{"compound": "one Ar atom on free-standing graphene with a six-atom hole (one ring) whose 6 rim atoms each carry one H", "system": "at the transition state for passing through", "method": "r²SCAN+rVV10", "strain energy of the sheet [eV]": 0.85, "total spin magnetic moment [μ_B]": 0.00}
{"compound": "single Au atom on unsupported pristine monolayer hexagonal BN at 6% equibiaxial tensile strain", "system": "at the transition state for passing through", "method": "r²SCAN+rVV10", "distortion energy of the sheet [eV]": 7.87}
{"compound": "one Pt atom on free-standing 1L 1H-MoS2 with a 21.8°-misoriented 5-7 tilt boundary with Mo-Mo bonds", "system": "at the transition state for passing through", "method": "r²SCAN+rVV10", "distortion energy of the sheet [eV]": 2.19}
{"compound": "one cobalt atom on an unsupported 1T-HfSe2 monolayer with two selenium vacancies, one on each side, at the closest possible distance", "system": "at the transition state for passing through", "method": "r²SCAN+rVV10", "distortion energy of the sheet [eV]": 0.22}
{"compound": "single Pt atom on freestanding pristine monolayer 1T-PtS2", "system": "at the transition state for passing through", "method": "r²SCAN+rVV10", "distortion energy of the sheet [eV]": 5.51}
{"compound": "single Y atom on freestanding graphene with a H-terminated four-atom hole (one C and its three neighbours), one H on each of 6 rim atoms", "system": "at the transition state for passing through", "method": "r²SCAN+rVV10", "distortion energy of the sheet [eV]": 1.25}
{"compound": "one ruthenium atom on an unsupported 1T-PtSe2 monolayer with two selenium vacancies, one on each side, at the closest possible distance", "system": "at the transition state for passing through", "method": "r²SCAN+rVV10", "distortion energy of the sheet [eV]": 1.26}
{"compound": "single Mn atom on freestanding pristine monolayer 1T-TiS2", "system": "at the transition state for passing through", "method": "r²SCAN+rVV10", "distortion energy of the sheet [eV]": 3.13}